At the DFT (r2SCAN) level, the (21-31) surface of ScTaMnCo3 (space group R3m) shows a surface energy of 2.42 J m-2.